DFT results

Compound; Case; Functional; Result
Σ3 (112)[1-10] symmetric tilt CSL boundary in CsCl-type NiAl with Al substituted by Ag; ground-state solute position, one solute per 0.80 nm² of boundary; r2SCAN meta-GGA; "shortest Ag-Al distance from the solute 2.50 Å; shortest Ag-Ni distance from the solute 2.57 Å; atoms-in-molecules (AIM) charge of the Ag solute atom -0.63 e; Ag solute Voronoi volume 13.2 Å³"
Ag substituting for Al at the Σ5 (310)[001] symmetric tilt grain boundary in CsCl-type RuAl; most stable site, one solute atom per 0.84 nm²; r2SCAN meta-GGA; "shortest Ag-Al distance from the solute 2.39 Å; shortest Ag-Ru distance from the solute 2.73 Å; atoms-in-molecules (AIM) charge of the Ag solute atom -0.52 e; Ag solute Voronoi volume 16.2 Å³"